{"formula": "PbAu₃K₂", "sg": "Pmma", "xc": "LDA", "magnetization M [μ_B/atom]": 0.0}